Simulation summary

Pd$_{2}$LuSi$_{2}$ (I4/mmm, tetragonal) | PBEsol | ρ × λ parallel to the c axis 7.310 10⁻¹⁶ Ω m²
SrSi (strontium monosilicide) (R$\bar{3}$m, rhombohedral), constrained to the SrAl lattice | PBEsol | ρ × λ parallel to the c axis 59.79 10⁻¹⁶ Ω m²
AlPt$_{2}$TiLa (I$\bar{4}$m2, tetragonal) | r2SCAN | ρ × λ parallel to the c axis 49.49 10⁻¹⁶ Ω m²
SrZn2GeSi (I4mm, #107) | PBEsol | ρ × λ parallel to the c axis 36.63 10⁻¹⁶ Ω m²
AlZr$_{2}$Sb$_{3}$ (P$\bar{4}$m2, tetragonal) | r2SCAN | ρ × λ parallel to the c axis 131.0 10⁻¹⁶ Ω m²
Ti$_{2}$NbTaC$_{2}$ (P3m1, trigonal) | PBEsol | ρ × λ parallel to the c axis 10.00 10⁻¹⁶ Ω m²
GaAu$_{3}$Ba (I4mm, tetragonal), constrained to the BaAu$_{3}$Si lattice | PBEsol | ρ × λ parallel to the c axis 20.46 10⁻¹⁶ Ω m²
Zr3MoAu2 (P4/mmm) | r2SCAN | ρ × λ parallel to the c axis 15.63 10⁻¹⁶ Ω m²
LaZr2Ga2 (I4/mmm) | r2SCAN | ρ × λ parallel to the c axis 9.922 10⁻¹⁶ Ω m²
In$_{3}$Rh$_{2}$ (P$\bar{3}$m1, trigonal) | r2SCAN | ρ × λ parallel to the c axis 12.37 10⁻¹⁶ Ω m²
CuAu$_{5}$ (P$\bar{3}$m1, trigonal) | PBEsol | ρ × λ parallel to the c axis 9.723 10⁻¹⁶ Ω m²
Lu$_{2}$BaAs$_{2}$ (I4/mmm, tetragonal), constrained to the BaSc$_{2}$As$_{2}$ lattice | PBEsol | ρ × λ parallel to the c axis 13.19 10⁻¹⁶ Ω m²
Sn$_{2}$NiSrGe (I4mm, tetragonal) | r2SCAN | ρ × λ parallel to the c axis 22.86 10⁻¹⁶ Ω m²
MoB$_{2}$ (molybdenum diboride) (I4$_{1}$/amd, tetragonal) | r2SCAN | ρ × λ parallel to the c axis 10.23 10⁻¹⁶ Ω m²
Ga$_{3}$RhBa (I4mm, tetragonal) | r2SCAN | ρ × λ parallel to the c axis 23.55 10⁻¹⁶ Ω m²
CuIrW (P4/nmm, tetragonal), constrained to the RuIrCu lattice | r2SCAN | ρ × λ parallel to the c axis 15.18 10⁻¹⁶ Ω m²
RhPdSrGe$_{2}$ (I$\bar{4}$m2, tetragonal) | r2SCAN | ρ × λ parallel to the c axis 20.78 10⁻¹⁶ Ω m²
PdAg3 (I4/mmm) | r2SCAN | ρ × λ parallel to the c axis 9.797 10⁻¹⁶ Ω m² | energy relative to the Pm$\bar{3}$m phase 1.66 meV per atom
GaInCu$_{2}$Ti$_{2}$ (P$\bar{6}$m2, hexagonal), constrained to the Ti$_{2}$Pd$_{2}$InGa lattice | PBEsol | ρ × λ parallel to the c axis 5.257 10⁻¹⁶ Ω m²
SnIn (P4/mmm, tetragonal) | SCAN | ρ × λ parallel to the c axis 8.665 10⁻¹⁶ Ω m²
Cd3Au2Zn (P4/mmm) | r2SCAN | ρ × λ parallel to the c axis 12.32 10⁻¹⁶ Ω m²
Zn$_{2}$Ru (P4/mmm, tetragonal) | PBEsol | ρ × λ parallel to the c axis 11.96 10⁻¹⁶ Ω m² | Poisson's ratio ν$_{H}$ in the Hill approximation 0.335 | polycrystalline longitudinal sound velocity 4.943 km/s | polycrystalline transverse sound velocity 2.460 km/s | Debye temperature (elastic) 321.8 K
SrNi2As2 (P-3m1) | r2SCAN | ρ × λ parallel to the c axis 21.55 10⁻¹⁶ Ω m²
CoTe$_{2}$ (cobalt ditelluride) (P$\bar{3}$m1, trigonal) | r2SCAN | ρ × λ parallel to the c axis 30.79 10⁻¹⁶ Ω m²
InPd$_{2}$ (R3m, rhombohedral) | r2SCAN | ρ × λ parallel to the c axis 12.11 10⁻¹⁶ Ω m²
In$_{3}$S (R$\bar{3}$m, rhombohedral) | PBEsol | ρ × λ parallel to the c axis 12.64 10⁻¹⁶ Ω m²
CoTa$_{4}$P (I422, tetragonal) | r2SCAN | ρ × λ parallel to the c axis 44.01 10⁻¹⁶ Ω m²
TiZnIn2 (P4/mmm), on the lattice of ScZnIn2 | r2SCAN | ρ × λ parallel to the c axis 18.77 10⁻¹⁶ Ω m²
BaSrCu2Si2 (P-3m1) | PBEsol | ρ × λ parallel to the c axis 54.18 10⁻¹⁶ Ω m²
ZnTiSc (P4/nmm, tetragonal) | r2SCAN | ρ × λ parallel to the c axis 50.84 10⁻¹⁶ Ω m²
In$_{4}$PdNi (P4/mmm, tetragonal) | r2SCAN | ρ × λ parallel to the c axis 11.06 10⁻¹⁶ Ω m²
BaMg2Ge2 (I4/mmm), on the lattice of BaMg2Au2 | r2SCAN | ρ × λ parallel to the c axis 25.29 10⁻¹⁶ Ω m²